r2SCAN+rVV10 run on adsorbed Mn cluster of size n = 5 on Al(111), lowest-energy 3D or upright configuration finished: d_min(Mn-Mn) in the cluster = 2.51 Å, shortest bond length to surface Al = 2.50 Å, cluster-projected net spin moment, Hirshfeld scheme = 2.8 Bohr magnetons, adhesion energy relative to the free cluster frozen in its supported geometry (positive = bound) = 7.34 eV